At the transition-state theory on optB88-vdW//r2SCAN+rVV10 (no better than guessing on published processes) level, the initial uptake of tricarbonyl(2,3-dimethylbutadiene)ruthenium with no inhibitor on bare Ru(0001) versus hydroxylated monoclinic HfO2(-111), with 2.3 terminal OH and 2.3 bridging OH per nm² (precursor at 10 Pa) (remark: r2SCAN+rVV10 missed its lab check on sticking probabilities; first steps on ideal surfaces, not a film's selectivity; the limits are for a further step that takes 1 s or no time; this approach missed its lab check on selectivity; uptake on Ru(0001) may be too high) shows a lower limit of log10 of the uptake rate on Ru(0001) over that on crystalline HfO2 (150 °C) of 4.6, a lower limit of log10 of the uptake rate on Ru(0001) over that on crystalline HfO2 (250 °C) of 5.1, a lower limit of log10 of the uptake rate on Ru(0001) over that on crystalline HfO2 (350 °C) of 5.4, a upper limit of log10 of the uptake rate on Ru(0001) over that on crystalline HfO2 (150 °C) of 10.6, a upper limit of log10 of the uptake rate on Ru(0001) over that on crystalline HfO2 (250 °C) of 9.6 and a upper limit of log10 of the uptake rate on Ru(0001) over that on crystalline HfO2 (350 °C) of 8.9.